Within r2SCAN, Ca1 Pd5 in P6/mmm is found to have a resistivity times mean free path along worst axis of 12.3 ×10⁻¹⁶ Ω m². Ca3 Zn4 in Cmcm was studied in r2SCAN, where its unscreened plasma energy of free electrons equals 3.67 eV, its least unscreened plasma energy over polarisations equals 2.06 eV, its lowest plasmon equals 10.72 eV, its plasmonic quality −ε1/ε2 at 633 nm equals 0.94, its sunlight absorbed by an opaque piece equals 31 % and its daylight through a 10 nm film equals 38 %. O7 Rb2 Sc4 in P-31m was studied in r2SCAN, where its formation energy equals -3.3 eV/atom. Within r2SCAN, Cu1 O1 Sc1 Se1 in P2221 is found to have a computed band gap of 1.3 eV. Ba7 Ca1 Ir2 O12 in R32 was studied in r2SCAN, where its effective density of valence states at 300 K equals 8.8e+19 per cm³, its distance to the next valence band of its spin equals 0.05 eV and its distance to the valence top of the other spin equals 0.15 eV. Ag2 F6 Ga1 Tl1 in R-3 was studied in r2SCAN, where its electron mass (in the ab plane) equals 0.80 m_e and its electron mass (along c) equals 0.82 m_e. Within r2SCAN+rVV10, Au1 Bi5 Ca8 in I-4 is found to have a bulk over shear modulus of 1.87, a longitudinal sound speed of 3.30 km/s, a transverse sound speed of 1.85 km/s, a mean sound speed of 2.06 km/s, a Debye temperature of 195 K and a minimum lattice thermal conductivity of 0.39 W/(m K). Au3 Ba1 Mg2 in Cmcm was studied in r2SCAN, where its quadrupole coupling size (Mg) equals 3.85 MHz and its highest NQR line (Mg) equals 1.14 MHz. Within r2SCAN+U, NbV2O6 in P1 is found to have an electrons per atom (filled shells, Nb 4d) of 2.5, a band centre from the valence band top (filled shells, Nb 4d) of -5.36 eV, an electrons per atom (filled shells, V 3d) of 3.0, a band centre from the valence band top (filled shells, V 3d) of -3.09 eV, an electrons per atom (filled shells, O 2p) of 4.9 and a band centre from the valence band top (filled shells, O 2p) of -4.30 eV. Ag2 Ca1 In2 in C2/m was studied in r2SCAN, where its permittivity at 633 nm (ε1) equals -7.5 and its permittivity at 633 nm (ε2) equals 18. Li2 Np1 O4 in Imma was studied in r2SCAN, where its nearest neighbours (Np–O) equals 1.88 Å and its nearest neighbours (Li–O) equals 1.97 Å. Mo1 Pd2 Pt3 in Cmmm was studied in r2SCAN, where its mean Bader basin volume (Mo) equals 12.4 Å³, its mean Bader basin volume (Pd) equals 14.2 Å³ and its mean Bader basin volume (Pt) equals 16.5 Å³. B19 WIr was studied in r2SCAN, where its reflectance (450 nm) equals 54 %, its reflectance (550 nm) equals 51 %, its reflectance (633 nm) equals 47 % and its reflectance (650 nm) equals 47 %. Ba3Zn4Ga2 in C2/m was studied in r2SCAN, where its shear modulus equals 10.1 GPa, its Young's modulus equals 27.6 GPa, its Poisson ratio equals 0.36, its density equals 5.45 g/cm³, its hydrostatic bulk modulus equals 33.6 GPa and its universal anisotropy index equals 2.6. Al1 F6 La1 in Fm-3m was studied in r2SCAN, where its formation energy equals -4.1 eV/atom. Within r2SCAN+rVV10, Bi1 S2 in C2/m is found to have a mean Bader charge (Bi) of 1.35 e and a mean Bader charge (S) of -0.67 e. In1 Ti1 Zr2 in P4/mmm was studied in r2SCAN (remark: metallic, and in good metals electrons carry most of the heat), where its electronic thermal conductivity by Wiedemann Franz at 300 K equals 14 W/(m K), its bulk over shear modulus equals 2.23, its longitudinal sound speed equals 4.74 km/s, its transverse sound speed equals 2.51 km/s, its mean sound speed equals 2.80 km/s, its Debye temperature equals 301 K and its minimum lattice thermal conductivity equals 0.71 W/(m K). Within r2SCAN, Al1 Ti2 in P63/mmc is found to have a states at the Fermi level of 1.00 per eV per atom. Within r2SCAN, HfCu in P4/nmm is found to have a mean Bader charge (Cu) of -0.72 e. Au4 In9 Y11 in Cmmm was studied in r2SCAN, where its volume equals 25 Å³/atom. Within r2SCAN, Co1 Gd1 Os1 Si2 in I-4m2 is found to have a mean Bader basin volume (Gd) of 16.2 Å³, a mean Bader basin volume (Co) of 13.4 Å³, a mean Bader basin volume (Os) of 22.9 Å³ and a mean Bader basin volume (Si) of 13.4 Å³. Within r2SCAN+rVV10, C2HO2Cl3 in P21/c is found to have a distance to the next valence band of 0.00 eV. Within r2SCAN with spin–orbit coupling, RbRhF4 in C2/c is found to have a r2SCAN gap with the coupling of 1.23 eV. Within r2SCAN, Ge1 O3 Sn1 in R-3 is found to have a gap slope with pressure of -37.4 meV/GPa, a computed gap slope with log volume of 1.12 eV, a computed least direct gap slope with log volume of 0.80 eV and a hydrostatic bulk modulus of 30.0 GPa.